First-principles data

## tetragonal Sr₂AgAu₄Sb₃ (space group No. 115), using the Ba₂AgAu₄Sb₃ cell parameters
MN15-L results
near-Fermi-level density of states (DOS, window half-width ≈ 0.2 eV): 0.279 states/eV per atom

## cubic ScPd (space group No. 221)
r²SCAN results
near-Fermi-level density of states (DOS, window half-width ≈ 0.2 eV): 0.605 states/eV per atom
mean Fermi velocity ⟨vF⟩: 6.916 10⁵ m/s

## rhombohedral RbReCl₆ (space group No. 148)
GGA-PBEsol results
near-Fermi-level density of states (DOS, window half-width ≈ 0.2 eV): 0.566 states/eV per atom
spin polarization around the Fermi energy: 99.97 %
Hill-averaged shear modulus GH: 5.25 GPa
E_VRH: 13.65 GPa
elastic stiffness c11: 16.47 GPa
elastic stiffness c12: 7.65 GPa

## orthorhombic Ta₂AlCo₅ (space group No. 21), uniaxial strain ε = -1.2% along [100]
LDA results
near-Fermi-level density of states (DOS, window half-width ≈ 0.2 eV): 1.017 states/eV per atom
spin polarization around the Fermi energy: -20.80 %
maximum atom-resolved spin moment: 0.782 μB

## hexagonal TiSn (space group No. 194)
TM results
near-Fermi-level density of states (DOS, window half-width ≈ 0.2 eV): 0.706 states/eV per atom
mean Fermi velocity ⟨vF⟩: 2.812 10⁵ m/s

## orthorhombic Ta₂Mo (space group No. 69)
GGA-PBEsol results
near-Fermi-level density of states (DOS, window half-width ≈ 0.2 eV): 0.888 states/eV per atom
mean Fermi velocity ⟨vF⟩: 5.928 10⁵ m/s
Hill-averaged shear modulus GH: 73.32 GPa
E_VRH: 198.6 GPa
ħω_p (directional average): 7.918 eV
ρ × λ (directional average): 5.650 10⁻¹⁶ Ω m²

## tetragonal Mg₂TiSn (space group No. 123)
WC results
near-Fermi-level density of states (DOS, window half-width ≈ 0.2 eV): 0.630 states/eV per atom
mean Fermi velocity ⟨vF⟩: 3.730 10⁵ m/s

## ScTa2Al4 (space group I4/mmm)
HSE results
near-Fermi-level density of states (DOS, window half-width ≈ 0.2 eV): 0.272 states/eV per atom
Hill-averaged shear modulus GH: 93.31 GPa
E_VRH: 226.8 GPa
elastic stiffness c11: 222.6 GPa
elastic stiffness c12: 101.7 GPa
elastic stiffness c13: 63.85 GPa

## orthorhombic Ti₂MoSn (space group No. 63)
GGA-PBEsol results
near-Fermi-level density of states (DOS, window half-width ≈ 0.2 eV): 0.459 states/eV per atom
Hill-averaged shear modulus GH: 72.59 GPa
E_VRH: 188.2 GPa
Hill-averaged Poisson ratio: 0.296
polycrystalline longitudinal elastic wave velocity vl: 5.707 km s⁻¹
aggregate shear-wave velocity VS: 3.069 km s⁻¹

## MgVRu2 (space group P4/mmm)
WC results
near-Fermi-level density of states (DOS, window half-width ≈ 0.2 eV): 0.683 states/eV per atom
mean Fermi velocity ⟨vF⟩: 3.780 10⁵ m/s

## tetragonal Hf₅BN₄ (space group No. 87), at p = 6 GPa
LDA results
near-Fermi-level density of states (DOS, window half-width ≈ 0.2 eV): 0.254 states/eV per atom

## hexagonal Hf₄AsC₂S (space group No. 187), using the Hf₄AuC₂S cell parameters
HSE03 results
near-Fermi-level density of states (DOS, window half-width ≈ 0.2 eV): 0.241 states/eV per atom

## rhombohedral ordered AlSb₀.₇₅As₀.₂₅ (space group No. 166)
HSE results
near-Fermi-level density of states (DOS, window half-width ≈ 0.2 eV): 0.362 states/eV per atom

## In (space group R-3m)
WC results
near-Fermi-level density of states (DOS, window half-width ≈ 0.2 eV): 0.520 states/eV per atom

## monoclinic HfNbV₂C₄ (space group No. 10), using the HfNbTi₂C₄ cell parameters
optB88-vdW results
near-Fermi-level density of states (DOS, window half-width ≈ 0.2 eV): 0.505 states/eV per atom

## tetragonal Mo₂IrRh (space group No. 123)
MS2 results
near-Fermi-level density of states (DOS, window half-width ≈ 0.2 eV): 0.518 states/eV per atom
mean Fermi velocity ⟨vF⟩: 6.946 10⁵ m/s